Calculated properties

vdW-DF3-opt1 run on Hf6FeNi intermetallic in C2/m, no. 12, neutral H interstitial defect, 32 atoms per supercell finished: density of states within about 0.4 eV of the Fermi energy = 1.020 states/eV per atom